Ti2Nb5Mo4 in C2/m, monoclinic was studied in DFT (r2SCAN), where its shear modulus equals 35 GPa and its Young's modulus (Y) equals 97 GPa.

Within r2SCANh, Na3AgSn2O6 in C2/m, monoclinic (remark: without LO-TO splitting) is found to have a highest-frequency Γ mode without LO–TO splitting of 579 1/cm.

Ta3WTe2S6 in Imm2, orthorhombic was studied in rev-vdW-DF2, where its total magnetic moment per atom equals 0.00 μ_B/atom.

CsGaS2-mC16 (temperature: 600, carriers: electrons, doping: 19) was studied in DFT (r2SCAN), where its best-to-worst-axis S²σ ratio at 600 K from AMSET, at the electron concentration that maximizes the best-axis S²σ equals 18.6, its maximum n-type thermoelectric figure of merit at 600 K for an assumed κL equals 0.22, its deformation potential constant E1 for electrons equals 0.7 eV, its ε∞ (AMSET input) equals 3.5, its DC dielectric constant specified in the AMSET settings equals 7.8 and its polar phonon effective energy ħω_eff equals 17 meV.

Ga4BiAs3 in P-43m, cubic was studied in r2SCAN+rVV10, where its incompressibility equals 64 GPa.

Within r2SCAN+rVV10, Mg2CdTe3 in Cc, monoclinic is found to have a calculated bandgap energy of 2.40 eV.

Within DFT (r2SCAN), ScFeC2 in P4/nmm is found to have a calculated bandgap energy of 0.00 eV.

RbAgHfSe3 in Cmcm, orthorhombic was studied in DFT (r2SCAN), where its atomic volume equals 26.7 Å³/atom.

AgAsS in Pnma, orthorhombic (gap: own, wavelength: 248, period: 100, width: 30, height: 150) was studied in Meep, on r2SCAN, where its 248 nm extinction ratio as a wire-grid polarizer equals 22.6 dB and its wire-grid transmission for the passed polarisation at 248 nm equals 44 %.

chalcopyrite MgSnAs2 in I-42d (temperature: 900, bands: hse06, carriers: electrons, doping: 19) was studied in AMSET without the carriers' screening of phonons (r2SCAN's bands fitted to HSE06's, with spin-orbit coupling), where its POP share of the total electron scattering rate at 900 K (pure crystal) equals 93 %, its 1/τ_POP (electrons, pure crystal, 900 K) equals 37.7 per ps and its S (AMSET, ne = 10¹⁹ cm⁻³, T = 900 K) equals -170 μV K⁻¹.

a (100)-oriented YMoN3 surface in Pna21, orthorhombic was studied in r2SCAN+rVV10, where its γ_surf equals 1.70 J/m².

Within r2SCANh, LiTaO2 in P63/mmc, hexagonal is found to have a calculated bandgap energy of 2.69 eV.